| Crystal | Case | Theory | Remark | Result |
|---|---|---|---|---|
| an O vacancy near the interface of SiO2 on GaN(1-100) | 5.4 Å into the amorphous SiO2 from interface 1, at a site bonded to 2 Si | r2SCAN | one site in one model; the same calculation in HSE06 missed its lab check | transition level above valence band of GaN (+2/0) 0.30 eV |
| C on Ga's site with added H near the interface of Al2O3 on GaN(0001) | 3.3 Å into the GaN from interface 1, the Ga face, (0001), of GaN against Al2O3 | TASK | one site in one model; a metastable level in HSE06; the passivant doesn't stay bonded at the defect; includes a wider rearrangement of the stack; involves a charge at which the stack's own anions bond to each other; the same calculation in HSE06 missed its lab check | transition level above valence band of GaN (+4/+3) 1.25 eV |
| interstitial H near the interface of Al2SiO5 on GaN(0001) | 5.0 Å into the amorphous Al2SiO5 from interface 1, the Ga face, (0001), of GaN against Al2SiO5, bonded to 1 O at charge +1, bonded to 1 Si at charge -1 | r2SCAN | one site in one model; a metastable level in HSE06; the H stays a proton, with its electrons on the stack's own atoms; the same calculation in HSE06 missed its lab check | transition level above valence band of GaN (0/-1) 0.58 eV |
| near-interface Ga vacancy in a pseudomorphic Al0.5Ga0.5N/GaN(0001) heterostructure | 3.6 Å into the GaN from interface 1, the Ga face, (0001), of GaN against Al0.5Ga0.5N, at a site bonded to 4 N | TASK | one site in one model; a metastable level in HSE06; the defect moves or rebonds away from this site; the same calculation in HSE06 missed its lab check | transition level above valence band of GaN (+3/+2) 0.45 eV |